Simulation summary

RbCsHgTe (F-43m) by PBEsol -> formation energy -0.73 eV/atom
Ru2CoAl4 (R-3m) by optPBE-vdW -> formation energy -0.50 eV/atom
ordered Ba0.5Sr0.5Zn2 (Imm2) by rev-vdW-DF2 (remark: doubtful: it includes the strain energy of another functional's geometry) -> formation energy -0.25 eV/atom
Cs2TeCl4Br2 (I4/mmm) by WC -> formation energy -1.49 eV/atom
CaAl2Ga4 (I4/mmm) by LDA (remark: doubtful: it includes the strain energy of another functional's geometry) -> formation energy -0.20 eV/atom
Au2Ga2Se3Te (R3m) by r2SCAN+D4 (remark: doubtful: it includes the strain energy of another functional's geometry) -> formation energy -0.11 eV/atom
WPt3 (I4/mmm) by LDA -> formation energy -0.29 eV/atom
KAgH2F4 (I422) by RPA@r2SCAN -> formation energy -1.84 eV/atom
Ta5Sn (Cmmm) by r2SCAN+SOC -> formation energy -0.05 eV/atom
BaLa2Ag (P4mm) by HSE06 -> formation energy -0.07 eV/atom
Zr2NiS4 (Cm) by HSE06 -> formation energy -1.55 eV/atom
InGa3N3As (Cm) by HSE06 -> formation energy -0.05 eV/atom
Cd2BiSbO6 (R-3) by TM (remark: doubtful: it includes the strain energy of another functional's geometry) -> formation energy -1.38 eV/atom
La4Pt4SbP3 (Imm2) by r2SCAN+SOC (remark: doubtful: it includes the strain energy of another functional's geometry) -> formation energy -1.46 eV/atom
Ca2InCuP2 (P-6m2) by HSE06 -> formation energy -0.54 eV/atom
CuAuMnGeSe4 (I-4) by HSE06 -> formation energy -0.43 eV/atom